Calculated properties

Formula; Space group; Case; Theory; Remark; Result
indium(III) telluride; Imm2, No. 44; at T = 600 K; r2SCAN+rVV10; -; "lattice thermal conductivity within one 100 nm grain (a) 1.0 W/(m K); lattice thermal conductivity within one 100 nm grain (b) 0.53 W/(m K); lattice thermal conductivity within one 100 nm grain (c) 0.45 W/(m K)"
BaIn2Si3O10; P2_1/m, No. 11; -; r2SCAN; -; highest polar longitudinal frequency 1099 cm-1
Sr2BiV3O11; P-1; electrons; HSE06+SOC; The electrons are so heavy that they may hop rather than move in bands, which the calculation assumes; "Seebeck coefficient at 300 K (doping 1e+18 per cm³) -729 μV/K; Seebeck coefficient at 300 K (doping 1e+19 per cm³) -530 μV/K; Seebeck coefficient at 300 K (doping 1e+20 per cm³) -332 μV/K; Seebeck coefficient at 300 K (doping 1e+21 per cm³) -137 μV/K"
TmAgSe2; P2_12_12_1, No. 19; at T = 300 K; r2SCAN; -; "lattice thermal conductivity within one 100 nm grain (a) 0.64 W/(m K); lattice thermal conductivity within one 100 nm grain (b) 0.62 W/(m K); lattice thermal conductivity within one 100 nm grain (c) 0.72 W/(m K)"
orthorhombic zinc monoarsenide; -; holes; r2SCAN+SOC; The undoped crystal's own electrons and holes change the coefficient by 10 μV/K or more up to 10¹⁸ per cm³ at 600 K and up to 10¹⁹ at 900 K, and the second set's often at heavier doping and lower temperature too. Those values hang on the gap, and on giving electrons and holes the same relaxation time. r2SCAN usually makes a gap too narrow. HSE06 gives these bands a gap of 0.90 eV; highest power factor over relaxation time (with a coefficient of at least 100 microvolt per K, 900 K) 25 ×10¹⁰ W/(m K² s)
Sr2FeH6; Fm-3m; electrons; r2SCAN+SOC; -; "Seebeck coefficient at 300 K (doping 1e+18 per cm³) -624 μV/K; Seebeck coefficient at 300 K (doping 1e+19 per cm³) -426 μV/K; Seebeck coefficient at 300 K (doping 1e+20 per cm³) -234 μV/K; Seebeck coefficient at 300 K (doping 1e+21 per cm³) -84 μV/K"
HgGeS; P3m1; electrons; r2SCAN+SOC; The undoped crystal's own electrons and holes change the coefficient by 10 μV/K or more up to 10¹⁹ per cm³ at 900 K, and the second set's often at heavier doping and lower temperature too. Those values hang on the gap, and on giving electrons and holes the same relaxation time. r2SCAN usually makes a gap too narrow. HSE06 gives these bands a gap of 0.94 eV; "Seebeck coefficient at 900 K (doping 1e+18 per cm³) -302 μV/K; Seebeck coefficient at 900 K (doping 1e+19 per cm³) -372 μV/K; Seebeck coefficient at 900 K (doping 1e+20 per cm³) -197 μV/K; Seebeck coefficient at 900 K (doping 1e+21 per cm³) -81 μV/K"
MnZrSe3; P2_1/m, No. 11; at T = 600 K; r2SCAN+rVV10; -; "lattice thermal conductivity within one 100 nm grain (a) 0.56 W/(m K); lattice thermal conductivity within one 100 nm grain (b) 1.2 W/(m K); lattice thermal conductivity within one 100 nm grain (c) 0.73 W/(m K)"